DFT results

| Compound | Symmetry | Method | Result |
|---|---|---|---|
| MnCoAl2 | P4/mmm | r2SCAN | average Bader volume per Mn atom 16.8 Å3; average Bader volume per Co atom 18.5 Å3; average Bader volume per Al atom 7.4 Å3 |
| magnesium nickel phosphide (MgNi3P2) | C2/m, no. 12 | r2SCAN | average Bader volume per Mg atom 5.6 Å3; average Bader volume per Ni atom 11.8 Å3; average Bader volume per P atom 17.0 Å3 |
| VSI | P21/m, no. 11 | r2SCAN+rVV10 | average Bader volume per V atom 10.3 Å3; average Bader volume per S atom 23.4 Å3; average Bader volume per I atom 42.8 Å3 |
| CsTl2SbO4 | Pmn21, no. 31 | r2SCAN+rVV10 | average Bader volume per Cs atom 37.7 Å3; average Bader volume per Tl atom 30.8 Å3; average Bader volume per Sb atom 13.5 Å3; average Bader volume per O atom 18.6 Å3 |